According to GGA-PBEsol, Mn3Co in Pmmm (remark: doubtful; without LO-TO splitting) has a highest zone-center phonon frequency of 258 cm⁻¹.
At the GGA-PBEsol level, rhombohedral As1 Ca1 La1 Te1 in R3m, No. 160 (lattice fixed to that of CaLaAsSe) (remark: doubtful) shows a mean electronic relative permittivity of 11.96 and a long-wavelength refractive index (mean over directions) of 3.459.
According to GGA-PBEsol, hexagonal Ga1 Pt1 Zn1 in P-62m, No. 189 has a bulk modulus of 134 GPa.
According to HISS+SOC, rock salt HfC (under biaxial strain of +2% in the (111) plane) (remark: without LO-TO splitting) has a highest zone-center phonon frequency of 390 cm⁻¹.
At the PET-OMAD-S (machine-learned potential) level, Y3InSc4Te4 in I4mm shows a formation energy of -0.81 eV per atom.
According to PET-MAD-S 1.6+D3(BJ) (machine-learned potential), trigonal Cd1 Hg5 S4 Te2 in P3m1, No. 156 (under uniaxial strain of +2% in the [11-20] direction) has a volume of 28.5 Å³ per atom.
According to r²SCAN, Cu2Sn in Fd-3m has a formation energy of 0.11 eV per atom.
At the GFN1-xTB (tight binding) level, Pb4CdSe2Te3 in R3m shows a volume of 28.2 Å³ per atom.
Measurements on CdSe (hexagonal, P63mc) at ambient pressure find a band gap of 1.75 eV. According to r²SCAN, B1 CdSe (P = 0.5 GPa) has a calculated band gap of 0.00 eV.
At the HSE level, rhombohedral Al1 Ga2 Pt2 Zn2 in R-3m, No. 166 shows a calculated band gap of 0.00 eV.
According to HSE, A15 Fe in Pm-3n (remark: without LO-TO splitting) has a highest zone-center phonon frequency of 376 cm⁻¹.
At the HISS level, Rh2Ni4In2BC in I4/mmm shows a density of states within about 0.2 eV of the Fermi level of 0.391 states/eV per atom.
According to r²SCAN, monoclinic Si2 W1 Zr1 in P21/m, No. 11 (lattice fixed to that of WTiSi2) has a density of states within about 0.2 eV of the Fermi level of 0.344 states/eV per atom.
At the PET-MAD-S 1.6 (machine-learned potential) level, Lu2In3Ga3N8 in P3m1 shows a lowest optical phonon at the zone centre (negative if imaginary) of 31.51 cm⁻¹.
According to BEEF-vdW, SrGaSb in P3m1 has an elastic Debye temperature of 190.6 K.
At the HSE level, rhombohedral As4 Ga2 In3 P1 in R3m, No. 160 (remark: doubtful: it includes the strain energy of another functional's geometry) shows a formation energy of -0.37 eV per atom.